First-principles data

At the r²SCAN+rVV10 level, NH4Eu(SO4)2 (P21/c) shows an average Bader volume per N atom of 14.4 Å^3, an average Bader volume per H atom of 2.5 Å^3, an average Bader volume per Eu atom of 14.5 Å^3, an average Bader volume per S atom of 3.5 Å^3 and an average Bader volume per O atom of 14.8 Å^3.

According to DFT (r2SCAN), Pd6Au2Sb (C2/m) has an average Bader volume per Pd atom of 15.5 Å^3, an average Bader volume per Au atom of 17.6 Å^3 and an average Bader volume per Sb atom of 17.0 Å^3.

At the DFT (r2SCAN) level, CeEuOS2 (P4/nmm) shows an average Bader volume per Ce atom of 17.9 Å^3, an average Bader volume per Eu atom of 18.2 Å^3, an average Bader volume per O atom of 11.5 Å^3 and an average Bader volume per S atom of 30.3 Å^3.

At the DFT (r2SCAN) level, LaZr2Ga2 (I4/mmm) shows an average Bader volume per La atom of 24.2 Å^3, an average Bader volume per Zr atom of 20.7 Å^3 and an average Bader volume per Ga atom of 27.2 Å^3.

According to DFT (r2SCAN), ScHfCu10 (Pmmm) has an average Bader volume per Sc atom of 11.7 Å^3, an average Bader volume per Hf atom of 15.0 Å^3 and an average Bader volume per Cu atom of 13.6 Å^3.

According to DFT (r2SCAN), YSc2P3 (P-3m1) has an average Bader volume per Y atom of 14.6 Å^3, an average Bader volume per Sc atom of 10.7 Å^3 and an average Bader volume per P atom of 28.3 Å^3.

At the r²SCAN+U level, Co2Mn3Fe(PO4)6 (P1) shows an average Bader volume per Co atom of 10.7 Å^3, an average Bader volume per Mn atom of 6.9 Å^3, an average Bader volume per Fe atom of 7.4 Å^3, an average Bader volume per P atom of 2.8 Å^3 and an average Bader volume per O atom of 14.7 Å^3.

According to DFT (r2SCAN), LaYNiPt (Amm2) has an average Bader volume per La atom of 22.6 Å^3, an average Bader volume per Y atom of 16.4 Å^3, an average Bader volume per Ni atom of 22.1 Å^3 and an average Bader volume per Pt atom of 29.3 Å^3.

According to DFT (r2SCAN), YSnO2N (P63cm) has an average Bader volume per Y atom of 12.3 Å^3, an average Bader volume per Sn atom of 12.5 Å^3, an average Bader volume per O atom of 14.3 Å^3 and an average Bader volume per N atom of 15.2 Å^3.

At the DFT (r2SCAN) level, Ta2MoB2 (P4/mbm) shows an average Bader volume per Ta atom of 12.4 Å^3, an average Bader volume per Mo atom of 14.9 Å^3 and an average Bader volume per B atom of 10.4 Å^3.

At the DFT (r2SCAN) level, Ra2CeOsO6 (Fm-3m) shows an average Bader volume per Ra atom of 25.4 Å^3, an average Bader volume per Ce atom of 15.4 Å^3, an average Bader volume per Os atom of 11.4 Å^3 and an average Bader volume per O atom of 13.0 Å^3.

At the DFT (r2SCAN) level, BaRh4S8 (C2/m) shows an average Bader volume per Ba atom of 25.1 Å^3, an average Bader volume per Rh atom of 14.1 Å^3 and an average Bader volume per S atom of 19.5 Å^3.

According to DFT (r2SCAN), K2PtO2 (Immm) has an average Bader volume per K atom of 17.5 Å^3, an average Bader volume per Pt atom of 20.2 Å^3 and an average Bader volume per O atom of 13.4 Å^3.

At the r²SCAN+rVV10 level, C17H20N2 (P21) shows an average Bader volume per C atom of 10.3 Å^3, an average Bader volume per H atom of 6.6 Å^3 and an average Bader volume per N atom of 13.3 Å^3.

At the DFT (r2SCAN) level, Mg2Co2Ga (P4/mbm) shows an average Bader volume per Mg atom of 6.2 Å^3, an average Bader volume per Co atom of 21.4 Å^3 and an average Bader volume per Ga atom of 20.4 Å^3.

According to DFT (r2SCAN), PbOsF6 (P-1) has an average Bader volume per Pb atom of 21.8 Å^3, an average Bader volume per Os atom of 12.1 Å^3 and an average Bader volume per F atom of 15.1 Å^3.

At the DFT (r2SCAN) level, VRuP2 (Pmc21) shows an average Bader volume per V atom of 9.3 Å^3, an average Bader volume per Ru atom of 14.1 Å^3 and an average Bader volume per P atom of 15.2 Å^3.

At the DFT (r2SCAN) level, hollandite titanium dioxide shows an average Bader volume per Ti atom of 6.9 Å^3 and an average Bader volume per O atom of 14.0 Å^3.

At the DFT (r2SCAN) level, Na4B2O5 (C2/c) shows an average Bader volume per Na atom of 8.4 Å^3, an average Bader volume per B atom of 1.6 Å^3 and an average Bader volume per O atom of 17.2 Å^3.

According to r²SCAN+rVV10, Cd3In2Cl8 (C2/m) has an average Bader volume per Cd atom of 15.9 Å^3, an average Bader volume per In atom of 32.4 Å^3 and an average Bader volume per Cl atom of 31.1 Å^3.

According to DFT (r2SCAN), Li5ScPd6 (Cmmm) has an average Bader volume per Li atom of 3.0 Å^3, an average Bader volume per Sc atom of 10.0 Å^3 and an average Bader volume per Pd atom of 23.5 Å^3.

According to r²SCAN+rVV10, RbTlCdCl6 (P312) has an average Bader volume per Rb atom of 29.0 Å^3, an average Bader volume per Tl atom of 17.7 Å^3, an average Bader volume per Cd atom of 15.8 Å^3 and an average Bader volume per Cl atom of 33.5 Å^3.

According to DFT (r2SCAN), VPt (Pmma) has an average Bader volume per V atom of 9.8 Å^3 and an average Bader volume per Pt atom of 18.8 Å^3.

According to DFT (r2SCAN), Ca6Zn5Sn (Immm) has an average Bader volume per Ca atom of 15.4 Å^3, an average Bader volume per Zn atom of 33.1 Å^3 and an average Bader volume per Sn atom of 43.4 Å^3.

At the DFT (r2SCAN) level, CaAl5 (P6/mmm) shows an average Bader volume per Ca atom of 14.9 Å^3 and an average Bader volume per Al atom of 20.6 Å^3.

According to DFT (r2SCAN), HfTi2Mo (P4/mmm) has an average Bader volume per Hf atom of 23.0 Å^3, an average Bader volume per Ti atom of 12.6 Å^3 and an average Bader volume per Mo atom of 23.0 Å^3.

At the r²SCAN+U+rVV10 level, Ag3Fe2Br8 (C2/m) shows an average Bader volume per Ag atom of 19.3 Å^3, an average Bader volume per Fe atom of 14.0 Å^3 and an average Bader volume per Br atom of 33.4 Å^3.

At the r²SCAN+U level, Ag5V12O32 (Cm) shows an average Bader volume per Ag atom of 18.7 Å^3, an average Bader volume per V atom of 6.7 Å^3 and an average Bader volume per O atom of 13.7 Å^3.

At the DFT (r2SCAN) level, Mn3AlC2 (P63/mmc) shows an average Bader volume per Mn atom of 9.9 Å^3, an average Bader volume per Al atom of 14.2 Å^3 and an average Bader volume per C atom of 9.5 Å^3.

According to DFT (r2SCAN), Y4RuGa (C2/c) has an average Bader volume per Y atom of 21.7 Å^3, an average Bader volume per Ru atom of 32.5 Å^3 and an average Bader volume per Ga atom of 39.8 Å^3.

According to r²SCAN+rVV10, CeAg3Br8 (R-3m) has an average Bader volume per Ag atom of 18.8 Å^3, an average Bader volume per Ce atom of 18.7 Å^3 and an average Bader volume per Br atom of 33.8 Å^3.

At the DFT (r2SCAN) level, Ba3PdAg2 (Pnma) shows an average Bader volume per Ba atom of 33.7 Å^3, an average Bader volume per Pd atom of 30.3 Å^3 and an average Bader volume per Ag atom of 40.3 Å^3.